r²SCAN+rVV10 and r²SCAN predicts that LaSrPSe (R3m) has a wavenumber of the most intense infrared band of 208 cm⁻¹, an IR intensity of the most intense mode of 1159 km/mol, a ΣI_IR of 2046 km/mol and a maximum polar-mode LO frequency ωLO of 289 cm⁻¹. r²SCAN+rVV10 and r²SCAN gives Ag₂BaSiSe₃S (Cm) a wavenumber of the most intense infrared band of 499 cm⁻¹, an IR intensity of the most intense mode of 536 km/mol, a ΣI_IR of 1922 km/mol and a maximum polar-mode LO frequency ωLO of 521 cm⁻¹. r²SCAN+U and HSE06 gives VNa₃F₆ (P2₁/c) a wavenumber of the most intense infrared band of 494 cm⁻¹, an IR intensity of the most intense mode of 452 km/mol, a ΣI_IR of 2143 km/mol and a maximum polar-mode LO frequency ωLO of 611 cm⁻¹. r2SCAN meta-GGA gives InNaSi₂O₆ clinopyroxene a wavenumber of the most intense infrared band of 935 cm⁻¹, an IR intensity of the most intense mode of 1272 km/mol, a ΣI_IR of 6914 km/mol and a maximum polar-mode LO frequency ωLO of 1152 cm⁻¹.